Relaxed structures from a DFT study of these cases:
- an O vacancy with 2 N in place of 2 O beside it near the interface of amorphous ZrO2 on amorphous Al2O3
- an O vacancy near the interface of amorphous ZrO2 on amorphous Al2O3

They can include metastable forms and reference structures, such as a clean host or a free molecule. Learned potentials proposed many of the starting structures, and made any amorphous part.

A periodic cell (Al52N2O155Zr40, charge +2), relaxed in r2SCAN:
249
Lattice="11 0 0 0 11 0 0 0 23.5601" pbc="T T T"
O 0.67 4.489 0.107
Zr 10.99 6.534 0.13
Al 3.269 7.109 0.084
Zr 1.077 9.437 0.345
Zr 4.587 2.232 0.442
O 9.573 3.078 0.499
O 3.713 5.387 0.548
O 7.009 7.219 0.508
O 2.292 0.121 0.554
Zr 8.086 1.777 0.834
O 10.044 8.245 1.018
Zr 7.998 8.868 1.063
Zr 4.434 9.976 1.062
O 1.597 7.525 1.303
O 4.329 7.743 1.448
O 8.517 10.903 1.391
O 0.805 1.908 1.62
O 7.408 4.956 1.579
O 6.262 9.768 1.772
Zr 5.351 5.782 1.865
O 4.323 1.039 2.002
O 4.949 3.665 2.05
Zr 10.965 3.765 2.097
O 10.203 5.832 2.089
O 0.719 9.793 2.345
O 6.937 1.614 2.627
Zr 2.035 0.566 2.721
O 3.297 9.829 2.762
O 1.647 4.273 2.929
Zr 10.646 7.993 2.998
O 8.492 8.911 3.103
O 6.666 6.702 3.347
Zr 2.977 7.87 3.259
Zr 8.271 5.315 3.387
O 3.953 6.077 3.394
Zr 7.366 10.724 3.418
O 9.465 3.563 3.52
Zr 5.172 2.414 3.616
O 1.248 6.973 3.924
O 9.035 0.671 4.098
O 3.286 1.602 4.092
O 6.896 3.888 4.213
O 0.913 0.771 4.364
O 9.415 6.923 4.363
Zr 2.6 4.915 4.493
O 6.018 9.529 4.46
Zr 8.342 2.446 4.915
O 4.388 3.891 4.919
Zr 7.494 7.888 4.862
O 10.945 8.933 4.907
O 6.44 1.425 5.173
O 3.469 8.193 5.21
O 1.655 3.393 5.526
Zr 10.35 10.802 5.453
O 8.435 9.659 5.633
O 7.56 5.903 5.663
Zr 2.297 1.441 5.868
Zr 0.004 7.187 6.006
Zr 5.967 4.601 6.15
Zr 4.785 9.369 6.121
O 9.969 1.828 6.16
O 10.38 5.235 6.246
O 1.803 5.965 6.171
O 4.111 0.397 6.364
O 7.881 3.461 6.643
O 6.476 8.197 6.614
O 1.269 10.862 6.592
O 4.415 5.712 7.091
Zr 0.871 4.143 7.247
Zr 5.735 1.285 7.328
O 9.302 7.452 7.355
Zr 8.678 5.304 7.462
O 5.298 3.221 7.559
Zr 7.859 9.514 7.587
O 9.929 10.457 7.567
O 7.676 0.673 7.7
Zr 2.942 6.872 7.726
O 1.916 2.363 7.819
O 0.799 8.089 7.81
O 3.561 8.809 7.897
O 5.821 10.18 7.893
Zr 9.442 1.596 8.122
O 6.788 5.326 8.164
O 10.138 3.614 8.255
Zr 0.892 10.155 8.399
O 1.544 5.489 8.576
O 4.691 1.121 9.18
Zr 5.12 4.733 9.211
O 10.987 0.974 9.412
O 9.475 5.745 9.362
Zr 10.156 7.633 9.478
O 8.505 8.957 9.5
Zr 4.363 9.952 9.477
O 2.443 10.902 9.459
O 3.743 6.393 9.617
Zr 2.299 1.979 9.815
O 8.573 2.337 9.789
O 3.362 3.793 9.841
O 5.675 8.386 9.978
O 0.093 9.474 10.206
O 6.11 3.318 10.331
O 0.916 3.505 10.389
Zr 9.6 3.866 10.37
Zr 2.05 5.34 10.592
O 0.964 7.137 10.57
Zr 5.488 1.591 11.102
O 3.323 8.91 11.103
O 5.641 10.613 11.089
O 5.614 5.48 11.196
Zr 7.247 9.396 11.168
Zr 10.261 0.5 11.391
Zr 4.784 7.297 11.428
O 3.591 1.782 11.571
O 8.18 4.843 11.572
O 9.567 7.315 11.567
O 8.274 0.28 11.769
O 1.195 1.385 11.81
Zr 1.399 8.825 11.764
O 10.006 2.608 11.974
Al 6.596 4.136 11.956
Al 0.676 3.156 12.196
O 0.407 4.971 12.192
O 3.087 6.165 12.196
Al 8.142 6.508 12.297
N 6.702 7.672 12.418
O 6.666 2.385 12.607
O 10.874 9.972 12.568
Al 10.693 6.477 12.731
Al 2.612 1.319 12.996
N 7.249 8.886 13.086
Al 8.08 1.379 13.344
O 1.046 7.461 13.306
O 2.078 10.517 13.416
O 1.933 3.11 13.486
O 9.232 5.995 13.677
O 9.821 0.817 13.815
O 6.724 4.8 13.76
O 4.127 0.807 13.938
Al 2.709 6.649 13.861
O 3.539 8.263 14.072
Al 0.284 10.724 14.163
O 8.628 2.858 14.38
Al 8.384 4.576 14.362
Al 3.512 10.079 14.425
O 6.979 0.417 14.471
O 4.394 5.982 14.603
Al 6.876 9.535 14.755
Al 5.492 1.28 14.942
Al 1.572 3.99 15.016
O 0.857 1.26 15.096
Al 10.178 2.152 15.05
Al 5.537 4.779 15.116
O 1.961 5.737 15.237
Al 4.829 7.64 15.241
O 6.577 7.513 15.319
O 5.371 3.018 15.385
O 10.809 3.913 15.385
O 5.117 9.635 15.366
O 10.783 9.739 15.516
O 8.203 9.283 15.914
O 8.356 5.215 16.029
O 2.911 10.68 15.985
O 2.459 3.088 16.214
Al 8.119 7.476 16.193
Al 2.147 1.248 16.299
O 9.898 7.125 16.392
O 9.613 1.303 16.502
Al 10.195 5.257 16.61
Al 9.298 10.498 16.587
Al 10.984 8.493 16.748
O 5.18 0.956 16.752
O 4.184 7.462 16.902
O 5.81 4.895 17.042
Al 2.243 6.274 17.006
Al 4.348 10.337 17.079
Al 5.494 2.673 17.182
O 1.569 7.94 17.345
O 0.686 5.518 17.507
O 7.231 2.91 17.557
Al 7.599 4.734 17.58
O 7.974 0.082 17.833
Al 8.506 1.742 17.775
O 7.362 7.146 17.787
O 10.254 9.717 17.888
O 2.474 1.487 17.986
Al 2.551 3.333 18.012
Al 5.6 7.688 17.971
O 9.548 4.411 18.112
O 3.148 5.162 18.07
O 5.622 9.473 18.09
O 3.079 10.08 18.422
O 4.397 3.146 18.542
Al 4.849 5.017 18.63
Al 2.169 8.676 18.854
Al 6.981 10.214 18.95
O 1.121 3.529 19.099
Al 0.128 5.052 19.203
O 7.585 5.118 19.327
O 5.274 6.629 19.338
O 9.117 2.091 19.357
Al 2.652 0.48 19.506
Al 8.006 6.948 19.519
Al 10.666 10.376 19.471
O 9.74 6.852 19.672
O 0.829 0.627 19.773
Al 8.792 3.855 19.811
O 7.673 8.831 19.754
O 0.704 8.999 19.826
O 1.126 6.231 20.144
O 3.032 7.922 20.171
O 6.652 0.436 20.264
Al 0.944 2.317 20.381
O 5.28 4.446 20.418
O 2.71 2.02 20.467
Al 3.94 3.221 20.614
Al 0.029 7.559 20.582
O 9.402 10.799 20.596
Al 8.224 1.292 20.732
O 10.253 4.248 20.735
O 3.69 10.638 20.82
Al 2.672 6.308 21.01
O 7.82 3.055 21.101
Al 5.673 6.076 21.167
O 7.229 6.941 21.213
O 2.938 4.523 21.356
Al 7.203 8.672 21.449
Al 3.924 8.869 21.407
Al 5.242 0.276 21.465
O 5.034 2.222 21.607
O 5.625 9.364 21.695
Al 6.344 3.447 21.875
O 4.29 6.946 21.946
O 0.385 2.388 22.082
O 0.058 8.071 22.289
Al 9.457 10.627 22.352
O 8.374 0.997 22.505
Al 10.29 3.834 22.532
O 6.307 5.056 22.593
O 8.364 9.268 22.615
O 1.917 6.346 22.666
O 9.353 5.487 22.928
Al 2.445 4.529 23.12
O 3.079 8.899 23.067
O 0.009 10.948 23.073
O 5.074 0.341 23.245
O 2.714 2.752 23.429
Al 1.22 1.499 23.457
O 6.527 2.704 23.542
Al 7.686 5.691 23.5

A periodic cell (Al52N2O155Zr40, charge +1, net moment 1 μB), relaxed in r2SCAN:
249
Lattice="11 0 0 0 11 0 0 0 23.5601" pbc="T T T"
O 7.127 7.54 0.008
O 0.663 4.513 0.139
Zr 10.964 6.562 0.126
Al 3.227 7.125 0.107
Zr 4.603 2.235 0.445
Zr 1.108 9.465 0.378
O 9.583 3.127 0.542
O 2.307 0.151 0.581
O 3.643 5.4 0.588
Zr 8.147 1.784 0.844
O 10.1 8.294 1.034
Zr 8.093 9.006 1.062
Zr 4.51 9.947 1.075
O 1.64 7.538 1.284
O 7.364 5.263 1.449
O 4.379 7.727 1.416
O 8.646 10.944 1.422
O 0.833 1.938 1.658
O 6.338 9.816 1.793
Zr 5.251 5.729 1.91
O 4.339 1.051 2.011
O 4.976 3.646 2.004
O 10.193 5.869 2.071
Zr 0.008 3.813 2.153
O 0.759 9.801 2.389
O 6.967 1.588 2.616
O 3.322 9.839 2.697
Zr 2.071 0.578 2.761
Zr 10.637 8.034 3.041
O 1.619 4.328 3.072
O 8.527 8.946 3.123
Zr 8.253 5.379 3.292
O 6.621 6.763 3.333
Zr 2.943 7.91 3.259
O 3.918 6.125 3.424
O 9.468 3.643 3.537
Zr 7.441 10.761 3.532
Zr 5.186 2.346 3.597
O 1.22 7.037 3.954
O 3.316 1.53 4.136
O 6.911 3.932 4.126
O 9.099 0.789 4.169
O 9.364 6.911 4.329
O 0.961 0.736 4.448
O 6.017 9.56 4.45
Zr 2.641 4.973 4.645
O 4.38 3.865 4.705
Zr 7.463 7.926 4.859
O 10.842 8.954 4.946
Zr 8.369 2.55 4.983
O 3.395 8.414 5.129
O 6.497 1.444 5.171
Zr 10.377 10.836 5.516
O 1.769 3.364 5.629
O 7.477 5.953 5.627
O 8.368 9.786 5.589
Zr 2.331 1.386 5.964
Zr 5.798 4.738 5.963
Zr 10.887 7.142 6.025
Zr 4.766 9.438 6.13
O 1.595 5.872 6.218
O 10.024 1.929 6.308
O 10.197 5.162 6.287
O 4.132 0.423 6.383
O 4.141 5.896 6.448
O 6.482 8.276 6.63
O 7.689 3.493 6.651
O 1.277 10.836 6.738
O 4.891 3.271 7.222
Zr 0.74 4.089 7.221
O 9.212 7.428 7.316
Zr 5.844 1.435 7.384
Zr 8.479 5.351 7.448
O 1.048 8.011 7.5
Zr 7.847 9.58 7.58
O 9.926 10.365 7.571
O 7.824 0.741 7.715
Zr 2.86 6.844 7.734
O 1.662 2.301 7.925
O 3.727 8.714 7.921
O 5.862 10.345 7.875
O 6.451 5.352 7.958
Zr 9.556 1.561 8.283
O 9.983 3.681 8.385
Zr 0.794 9.845 8.419
O 1.553 5.341 8.618
Zr 5.172 4.271 9.047
O 4.276 1.096 9.056
O 6.377 2.479 9.129
O 4.103 6.045 9.412
O 0.012 0.648 9.484
O 8.764 5.688 9.494
Zr 4.394 10.012 9.452
O 8.343 9.142 9.575
O 2.314 10.487 9.665
Zr 2.341 1.76 9.793
O 3.291 3.638 9.889
O 5.771 8.453 9.899
O 0.113 8.798 10.122
Zr 9.539 7.497 10.158
O 9.116 2.158 10.261
O 2.265 7.355 10.302
Zr 9.741 4.137 10.455
Zr 2.147 5.3 10.588
O 0.783 3.568 10.696
Zr 5.609 1.758 10.836
O 5.897 10.832 10.809
O 5.855 4.109 11.01
O 10.832 5.996 11.1
Zr 4.573 7.298 11.065
Zr 7.201 9.276 11.268
Zr 10.24 0.702 11.424
O 3.718 9.123 11.367
O 3.769 1.597 11.476
O 1.399 1.312 11.638
Zr 1.641 8.895 11.589
N 8.629 7.798 11.91
O 8.299 0.115 12.1
O 8.6 4.197 12.122
O 3.406 5.919 12.209
N 6.269 7.545 12.344
Al 0.933 2.983 12.406
Al 6.896 3.957 12.361
O 0.005 10.077 12.382
O 6.455 2.246 12.793
Al 2.808 1.135 12.879
O 10.439 2.154 12.851
Al 10.963 6.194 12.885
O 1.29 7.415 13.026
O 0.875 4.677 13.114
Al 7.728 6.914 13.355
O 2.202 10.419 13.387
Al 8.199 1.042 13.643
O 2.268 2.738 13.574
O 4.29 0.64 13.847
O 9.409 6.056 13.783
Al 3.002 6.606 13.83
O 6.951 4.886 13.877
Al 0.444 10.546 14.073
O 3.721 8.26 14.154
Al 5.609 1.665 14.278
Al 8.768 4.408 14.27
O 9.646 0.271 14.4
O 8.596 2.643 14.438
Al 3.665 10.034 14.462
O 4.633 6.023 14.621
O 6.915 0.601 14.786
Al 1.583 4.035 14.785
Al 10.238 2.041 15.014
O 7.004 7.346 14.998
O 0.823 1.072 15.099
Al 5.694 4.812 15.218
O 2.135 5.757 15.195
Al 5.116 7.696 15.217
O 10.777 3.848 15.32
O 0.029 9.405 15.347
O 5.338 3.034 15.368
O 5.273 9.552 15.638
O 8.501 4.969 15.99
O 8.19 9.499 16.001
O 2.973 10.707 15.953
Al 9.688 10.518 16.1
Al 2.152 1.273 16.234
O 2.321 3.11 16.16
Al 6.706 10.57 16.228
Al 8.175 7.738 16.284
O 9.852 7.131 16.498
O 9.704 1.292 16.626
Al 10.208 5.177 16.602
Al 0.064 8.398 16.776
O 5.306 0.727 16.921
Al 2.306 6.219 16.949
O 4.368 7.44 16.855
O 5.949 4.985 17.008
Al 5.523 2.449 17.111
Al 4.227 10.277 17.185
O 0.726 5.495 17.433
O 1.651 7.87 17.367
O 7.236 2.818 17.457
Al 7.671 4.585 17.486
O 10.367 9.836 17.684
O 7.628 0.086 17.84
Al 8.478 1.627 17.777
O 7.308 7.364 17.78
O 2.557 1.475 17.93
Al 2.607 3.333 17.93
O 3.214 5.151 18.031
Al 5.557 7.72 18.092
O 9.649 4.376 18.158
O 5.542 9.487 18.296
O 4.471 3.13 18.362
O 2.95 10.051 18.441
Al 4.932 4.952 18.559
Al 2.1 8.628 18.9
O 1.214 3.535 19.081
Al 0.182 5.014 19.148
O 7.593 5.106 19.186
Al 6.938 10.173 19.191
O 9.033 2.098 19.342
Al 10.666 10.432 19.333
O 5.259 6.576 19.366
Al 2.648 0.499 19.493
Al 7.954 6.956 19.508
O 0.829 0.668 19.743
O 9.681 6.853 19.662
Al 8.815 3.885 19.791
O 0.595 8.991 19.758
O 7.596 8.767 19.97
O 1.104 6.256 20.101
O 2.999 7.942 20.208
O 6.655 0.474 20.401
Al 0.954 2.359 20.388
O 5.261 4.382 20.372
O 2.727 2.024 20.458
O 9.389 10.83 20.469
Al 10.958 7.556 20.57
Al 3.91 3.237 20.709
O 10.306 4.194 20.723
Al 8.22 1.354 20.757
O 3.718 10.638 20.803
Al 2.631 6.323 21.02
O 7.827 3.135 21.114
Al 5.596 6.017 21.143
O 7.232 6.752 21.203
O 2.91 4.542 21.382
Al 3.927 8.866 21.433
Al 5.243 0.248 21.521
O 5.009 2.245 21.688
Al 7.188 8.467 21.762
O 5.62 9.327 21.773
Al 6.352 3.438 21.922
O 4.257 6.929 21.945
O 0.422 2.412 22.108
Al 9.556 10.672 22.227
O 0.027 8.072 22.266
O 8.542 1.083 22.489
Al 10.29 3.843 22.553
O 6.178 5.043 22.625
O 8.443 9.403 22.604
O 1.881 6.36 22.66
O 9.346 5.508 22.88
O 0.086 10.954 23.01
Al 2.414 4.543 23.143
O 3.072 8.912 23.072
O 5.104 0.342 23.277
Al 7.628 5.855 23.291
O 2.726 2.773 23.441
Al 1.244 1.519 23.486
O 6.577 2.682 23.556

A periodic cell (Al52N2O155Zr40, charge +1, net moment 1 μB), relaxed in r2SCAN:
249
Lattice="11 0 0 0 11 0 0 0 23.5601" pbc="T T T"
O 7.111 7.553 0.024
O 0.668 4.511 0.126
Zr 10.972 6.559 0.121
Al 3.225 7.124 0.109
Zr 4.608 2.243 0.438
Zr 1.105 9.464 0.369
O 9.581 3.141 0.534
O 2.311 0.147 0.577
O 3.643 5.401 0.585
Zr 8.144 1.795 0.819
O 10.098 8.296 1.025
Zr 8.097 9.018 1.068
Zr 4.503 9.948 1.072
O 1.634 7.536 1.296
O 7.392 5.279 1.438
O 4.375 7.735 1.418
O 8.633 10.954 1.427
O 0.831 1.928 1.645
O 6.328 9.817 1.807
Zr 5.272 5.732 1.89
O 4.324 1.062 2.009
O 5.003 3.666 1.996
Zr 0.017 3.798 2.131
O 10.206 5.875 2.074
O 0.761 9.799 2.385
O 6.951 1.601 2.564
Zr 2.101 0.594 2.746
O 3.332 9.841 2.717
O 1.641 4.317 3.043
Zr 10.645 8.044 3.02
O 8.541 8.944 3.121
Zr 8.288 5.384 3.264
Zr 2.956 7.908 3.27
O 3.929 6.131 3.412
O 6.646 6.732 3.367
O 9.479 3.621 3.501
Zr 7.413 10.79 3.513
Zr 5.2 2.368 3.6
O 1.23 6.998 3.961
O 3.318 1.596 4.116
O 9.089 0.765 4.171
O 6.966 3.968 4.153
O 0.998 0.73 4.439
O 9.393 6.914 4.352
O 6.04 9.55 4.479
Zr 2.659 4.946 4.608
O 4.436 3.919 4.714
Zr 7.475 7.94 4.881
O 10.916 8.931 4.942
Zr 8.385 2.548 4.984
O 6.502 1.446 5.074
O 3.417 8.371 5.16
Zr 10.409 10.816 5.464
O 1.787 3.349 5.582
O 8.453 9.705 5.609
O 7.504 6.021 5.756
Zr 10.969 7.064 5.933
Zr 2.365 1.373 5.953
Zr 5.872 4.752 5.999
O 10.096 1.988 6.249
O 10.221 5.097 6.209
O 1.672 5.855 6.243
Zr 4.786 9.409 6.166
O 4.188 0.392 6.279
O 4.24 5.915 6.573
O 7.718 3.499 6.657
O 6.531 8.313 6.682
O 1.378 10.762 6.703
O 4.913 3.255 7.197
Zr 0.701 4.013 7.167
Zr 5.748 1.394 7.432
O 7.77 0.82 7.465
Zr 8.541 5.285 7.525
O 9.514 7.276 7.48
O 9.968 10.48 7.494
O 0.975 7.977 7.622
Zr 7.841 9.708 7.603
Zr 2.916 6.863 7.769
O 1.68 2.28 7.858
O 3.722 8.706 7.963
O 5.841 10.347 7.953
O 6.531 5.28 8.089
Zr 9.507 1.569 8.196
O 10.007 3.628 8.375
Zr 0.797 9.971 8.428
O 1.216 5.453 8.641
O 4.047 0.968 8.904
Zr 5.142 4.203 9.044
O 6.228 2.389 9.222
Zr 10.777 7.018 9.318
O 0.088 0.773 9.412
O 9.086 5.688 9.473
O 4.031 6.067 9.451
O 8.472 9.854 9.515
Zr 4.383 9.997 9.574
O 3.218 3.684 9.696
Zr 2.33 1.782 9.779
O 2.249 10.38 9.844
O 5.9 8.512 9.997
O 10.958 8.873 10.045
O 8.968 2.111 10.096
O 1.853 7.308 10.113
Zr 9.712 3.994 10.572
Zr 2.164 5.28 10.597
O 0.895 3.577 10.659
O 5.766 10.877 10.92
Zr 5.762 1.859 11.134
O 5.669 4.102 11.066
O 10.927 5.912 11.131
Zr 4.851 7.16 11.099
Zr 7.397 9.56 11.105
Zr 10.203 0.717 11.316
O 3.692 8.865 11.327
O 3.815 1.726 11.455
Zr 1.591 8.911 11.538
O 1.409 1.321 11.676
O 8.291 0.32 12.046
O 8.383 4.339 12.018
Al 6.723 4.903 12.194
O 3.329 6.016 12.157
N 6.494 6.726 12.16
O 10.271 2.446 12.327
O 0.022 10.13 12.329
Al 0.94 3.003 12.377
N 8.449 8.556 12.496
Al 2.845 1.17 12.856
Al 10.946 6.189 12.894
O 6.555 2.088 12.961
O 1.253 7.439 13.029
O 0.831 4.663 13.179
Al 7.792 7.173 13.422
O 2.216 10.441 13.37
Al 8.154 1.194 13.633
O 2.259 2.752 13.574
O 9.32 6.076 13.698
Al 2.943 6.659 13.822
O 4.307 0.64 13.852
O 6.782 4.663 13.978
Al 0.442 10.599 14.031
Al 8.548 4.44 14.181
O 3.729 8.278 14.174
O 9.683 0.383 14.34
Al 5.624 1.638 14.393
O 8.779 2.716 14.402
Al 3.652 10.049 14.467
O 4.556 6.01 14.641
Al 1.598 4.04 14.813
O 7 0.679 14.954
O 6.943 7.359 15.023
O 0.827 1.121 15.111
Al 10.252 2.096 15.213
Al 5.555 4.736 15.249
O 2.092 5.791 15.206
Al 5.078 7.673 15.26
O 0.016 9.436 15.293
O 5.212 2.97 15.484
O 10.898 3.805 15.487
O 5.27 9.552 15.691
O 8.508 4.961 15.964
O 8.19 9.494 16.001
Al 9.675 10.519 16.036
O 2.973 10.719 15.961
Al 2.185 1.298 16.23
O 2.404 3.127 16.166
Al 8.155 7.737 16.298
Al 6.71 10.557 16.282
O 9.841 7.141 16.46
Al 10.215 5.155 16.597
O 9.663 1.255 16.678
Al 0.058 8.412 16.724
O 4.339 7.432 16.895
O 5.283 0.706 17.016
O 5.912 4.959 17.028
Al 2.29 6.232 16.961
Al 5.471 2.425 17.206
Al 4.213 10.258 17.209
O 1.639 7.893 17.346
O 7.201 2.805 17.489
Al 7.659 4.577 17.459
O 0.707 5.533 17.47
O 10.37 9.839 17.642
Al 8.422 1.593 17.813
O 7.289 7.365 17.793
O 7.609 0.042 17.89
O 2.535 1.493 17.94
Al 2.576 3.35 17.945
O 3.213 5.151 18.038
Al 5.54 7.716 18.121
O 9.628 4.371 18.155
O 5.506 9.466 18.357
O 2.919 10.059 18.447
O 4.437 3.123 18.5
Al 4.935 4.964 18.591
Al 2.073 8.631 18.894
O 1.188 3.547 19.089
Al 0.15 5.032 19.16
O 7.574 5.106 19.17
Al 6.911 10.147 19.237
Al 10.642 10.432 19.297
O 9.016 2.092 19.351
O 5.253 6.577 19.402
Al 2.62 0.502 19.498
Al 7.94 6.936 19.522
O 0.798 0.669 19.733
O 9.669 6.833 19.675
O 0.566 8.991 19.748
Al 8.793 3.881 19.782
O 7.578 8.736 19.998
O 1.088 6.258 20.118
O 2.983 7.944 20.202
O 6.644 0.468 20.424
Al 0.933 2.358 20.384
O 5.3 4.389 20.414
O 9.369 10.812 20.45
O 2.697 2.015 20.478
Al 3.921 3.218 20.628
Al 10.944 7.56 20.571
O 10.281 4.194 20.721
Al 8.204 1.355 20.766
O 3.701 10.637 20.808
Al 2.625 6.322 21.012
O 7.812 3.139 21.116
Al 5.584 6.021 21.181
O 7.239 6.726 21.245
O 2.934 4.541 21.354
Al 3.914 8.869 21.429
Al 5.22 0.263 21.525
O 4.992 2.237 21.666
Al 7.175 8.461 21.786
O 5.607 9.326 21.784
Al 6.321 3.459 21.896
O 4.247 6.944 21.954
O 0.411 2.415 22.106
Al 9.563 10.659 22.202
O 0.036 8.078 22.268
O 8.561 1.078 22.482
Al 10.286 3.848 22.543
O 8.445 9.4 22.606
O 6.152 5.049 22.669
O 1.885 6.354 22.659
O 9.352 5.523 22.879
O 0.092 10.95 22.992
Al 2.426 4.539 23.121
O 3.06 8.911 23.075
O 5.102 0.347 23.283
Al 7.627 5.874 23.263
O 2.727 2.773 23.442
Al 1.248 1.517 23.47
O 6.572 2.679 23.525
